isolated slab with 6 metal-atom layers built from bulk ferroelectric Pca21 Hf$_{0.5}$Zr$_{0.5}$O$_{2}$ in the (001) orientation, polar axis c, Hf and Zr in alternate planes, at +3% biaxial strain, with 1 × (OH⁻ added on the positive face and H⁺ added on the negative face) per 28 Å² cell | r2SCAN+rVV10 (remark: not checked against measurements) | change from the bulk in the spacing between cation layers 1 and 2 (counted from the polarization's positive face) -5.6 % | change from the bulk in the spacing between cation layers 2 and 3 (counted from the polarization's positive face) -1.4 % | change from the bulk in the spacing between cation layers 3 and 4 (counted from the polarization's positive face) -1.3 % | change from the bulk in the spacing between cation layers 4 and 5 (counted from the polarization's positive face) 1.8 % | change from the bulk in the spacing between cation layers 5 and 6 (counted from the polarization's positive face) -2.6 %
freestanding (011)-oriented antipolar Pbca HfO$_{2}$ thin film with a thickness of 5 cation layers, indexing cell: 10.0 × 5.2 × 5.0 Å, adsorbates: none | r2SCAN+rVV10 (remark: this method missed its lab check; it may have no barrier to the lower form; only metastable) | change from the bulk in the spacing between cation layers 1 and 2 (counted from the surface, mean of both faces) -5.1 % | change from the bulk in the spacing between cation layers 2 and 3 (counted from the surface, mean of both faces) -0.5 %
a free-standing (-101) film of 8 cation layers cut from monoclinic (P21/c) ZrO2, at -1.5% biaxial strain, bare | r2SCAN+rVV10 (remark: this method missed its lab check) | change from the bulk in the spacing between cation layers 1 and 2 (counted from the surface, mean of both faces) -6.5 % | change from the bulk in the spacing between cation layers 2 and 3 (counted from the surface, mean of both faces) 1.7 % | change from the bulk in the spacing between cation layers 3 and 4 (counted from the surface, mean of both faces) 1.6 % | change from the bulk in the spacing between cation layers 4 and 5 (counted from the surface, mean of both faces) -0.2 %
self-supporting (110)-cut sheet of tetragonal anatase (I41/amd) TiO$_{2}$ made up of 10 layers of cations, clean surface | r2SCAN+rVV10 (remark: this method missed its lab check) | change from the bulk in the spacing between cation layers 1 and 2 (counted from the surface, mean of both faces) -42.1 % | change from the bulk in the spacing between cation layers 2 and 3 (counted from the surface, mean of both faces) 26.4 % | change from the bulk in the spacing between cation layers 3 and 4 (counted from the surface, mean of both faces) -17.2 % | change from the bulk in the spacing between cation layers 4 and 5 (counted from the surface, mean of both faces) 13.9 % | change from the bulk in the spacing between cation layers 5 and 6 (counted from the surface, mean of both faces) -12.2 %
(210) slab in vacuum with 16 cation layers cleaved from bulk rock-salt MgO (space group Fm-3m), double-sided adsorption, 2 HF per side per (2×1) cell of 39 Å² | r2SCAN+rVV10 (remark: not checked against measurements) | change from the bulk in the spacing between cation layers 1 and 2 (counted from the surface, mean of both faces) -23.1 % | change from the bulk in the spacing between cation layers 2 and 3 (counted from the surface, mean of both faces) 13.9 % | change from the bulk in the spacing between cation layers 3 and 4 (counted from the surface, mean of both faces) -1.3 % | change from the bulk in the spacing between cation layers 4 and 5 (counted from the surface, mean of both faces) -1.1 % | change from the bulk in the spacing between cation layers 5 and 6 (counted from the surface, mean of both faces) 0.0 % | change from the bulk in the spacing between cation layers 6 and 7 (counted from the surface, mean of both faces) 0.9 %
a free-standing (001) film of 16 cation layers cut from rutile (P42/mnm) GeO2, bare | r2SCAN+rVV10 (remark: this method missed its lab check) | change from the bulk in the spacing between cation layers 1 and 2 (counted from the surface, mean of both faces) -26.4 % | change from the bulk in the spacing between cation layers 2 and 3 (counted from the surface, mean of both faces) 17.1 % | change from the bulk in the spacing between cation layers 3 and 4 (counted from the surface, mean of both faces) -8.2 % | change from the bulk in the spacing between cation layers 4 and 5 (counted from the surface, mean of both faces) 4.9 % | change from the bulk in the spacing between cation layers 5 and 6 (counted from the surface, mean of both faces) -2.6 % | change from the bulk in the spacing between cation layers 6 and 7 (counted from the surface, mean of both faces) 1.6 %
unsupported (10$\bar{1}$0) nanosheet of 6 cation layers taken from the wurtzite polymorph of GaN (P6_3mc), double-sided adsorption, 3 H$_{2}$O per side per (2×1) cell of 33 Å² | r2SCAN+rVV10 (remark: not checked against measurements) | change from the bulk in the spacing between cation layers 1 and 2 (counted from the surface, mean of both faces) 0.2 % | change from the bulk in the spacing between cation layers 2 and 3 (counted from the surface, mean of both faces) -0.1 % | change from the bulk in the spacing between cation layers 3 and 4 (counted from the surface, mean of both faces) -0.1 %
unsupported 3-cation-layer slab model of the (100) surface of cubic fluorite CeO$_{2}$ (Fm-3m), clean surface | r2SCAN+rVV10 (remark: this method missed its lab check) | change from the bulk in the spacing between cation layers 1 and 2 (counted from the surface, mean of both faces) 1.7 %
theta-Al$_{2}$O$_{3}$ (001) slab model (space group C2/m, 6 cation layers, no substrate), indexed using lattice parameters 11.8, 2.9 and 5.6 Å, 2×1 simulation cell, 2 H$_{2}$O per 34 Å² added to each of the two surfaces | r2SCAN+rVV10 (remark: not checked against measurements) | change from the bulk in the spacing between cation layers 1 and 2 (counted from the surface, mean of both faces) 0.0 % | change from the bulk in the spacing between cation layers 2 and 3 (counted from the surface, mean of both faces) 0.1 % | change from the bulk in the spacing between cation layers 3 and 4 (counted from the surface, mean of both faces) 0.1 %